According to r2SCAN+U+rVV10, La₂Cu₂O₅ (Cmcm) has a density of 6.86 g/cm³ and an energy above competing phases of 72 meV/atom. At the DFT (r2SCAN) level, InMo2O4 (P-1) shows a density of 5.93 g/cm³, an energy above competing phases of 74 meV/atom and a cohesive energy of 5.31 eV/atom. According to DFT (r2SCAN), CsSc₃Zr₂N₆ (P6₃/mmc) has a density of 5.49 g/cm³ and a cohesive energy of 6.19 eV/atom. At the DFT (r2SCAN) level, TiPt₂Zn (Pmmn) shows a density of 14.20 g/cm³, an energy above competing phases of -56 meV/atom, a cohesive energy of 5.28 eV/atom and a states at Fermi level of 0.35 per eV per atom. According to DFT (r2SCAN), IrGaGe (F-43m) has a density of 10.83 g/cm³, an energy above competing phases of 115 meV/atom, a cohesive energy of 4.91 eV/atom and a states at Fermi level of 0.55 per eV per atom. According to r2SCAN+rVV10, ZnSnN2 (Pmc21) has a density of 6.59 g/cm³, an energy above competing phases of -103 meV/atom and a cohesive energy of 3.81 eV/atom. According to r2SCAN+rVV10, Sc₆S₇ (R-3) has a density of 3.33 g/cm³, an energy above competing phases of 81 meV/atom, a cohesive energy of 5.75 eV/atom and a states at Fermi level of 0.39 per eV per atom. According to DFT (r2SCAN), CsTa₆₈S₈ (Cmmm) has a density of 14.79 g/cm³, an energy above competing phases of 23 meV/atom, a cohesive energy of 7.57 eV/atom and a states at Fermi level of 0.97 per eV per atom.